Computed values

GdCuO$_{2}$ in P6$_{3}$/mmc, #194 (biaxially strained by -2% in the (0001) plane) was studied in MACE-MPA-0 (machine-learned potential), where its strain energy per atom equals 7.253 meV per atom and its mean in-plane stress (negative in compression) equals -3.594 GPa.
Within hybrid DFT (HSE06), Cd$_{5}$Cu in P$\bar{3}$m1, #164 (keeping the Ag$_{5}$Cu lattice) is found to have a theoretical band gap E$_{g}$ of 0.0 eV.
Within DFT (r2SCAN), ScAuAg in I4mm, #107 (uniaxial strain ∥ [110]: -2%) is found to have a lattice constant a of 3.503 Å, a c-axis length of 8.896 Å, a density of 10.65 g/cm³, a mean NN distance of 2.844 Å, a shortest Au–X distance (X in the first shell) of 2.822 Å and a d$_{max}$ from Au to its first coordination shell of 3.051 Å.
Within optB88-vdW, TiV$_{5}$Al$_{2}$C$_{4}$ in P3m1, #156 (remark: doubtful: it includes the strain energy of another functional's geometry) is found to have a ΔH$_{f}$ of -0.6 eV per atom.
ordered ZnS$_{0.25}$Te$_{0.75}$ in R3m, #160 was studied in DFT-LDA (remark: doubtful: it includes the strain energy of another functional's geometry), where its ΔH$_{f}$ equals -0.4 eV per atom.
ScRh$_{2}$Ni in P4/mmm, #123 (keeping the ScRh$_{2}$Pt lattice) was studied in PBEsol+SOC, where its DOS within ~0.2 eV of E$_{F}$ equals 1.270 states/eV per atom and its max. atomic spin moment m$_{s}$ equals 0.000 Bohr magnetons.
AlGeO$_{3}$ in P$\bar{3}$1m, #162 was studied in MS-PBEl, where its m$_{h}$* (harmonic average over directions) equals 0.673 m_e.
Within DFT-LDA, SbSAt in P21/m is found to have a m$_{h}$* (harmonic average over directions) of 0.542 m_e, a Hill-averaged shear modulus G$_{H}$ of 6.30 GPa, an isotropic Young's modulus in the Voigt–Reuss–Hill (VRH) scheme of 17.09 GPa, a ν$_{VRH}$ of 0.356 and a polycrystalline longitudinal elastic wave velocity v$_{l}$ of 2.148 km/s.